La6CO2N2 in C2/m by r²SCAN → volume 20.2 Å³/atom
Sr2AuIn3 in No. 8 by r²SCAN → volume 28.1 Å³/atom
EuIrAgH6 in F-43m by r²SCAN → volume 10.4 Å³/atom
LiCu2F5 in Cmcm by r²SCAN → volume 11.9 Å³/atom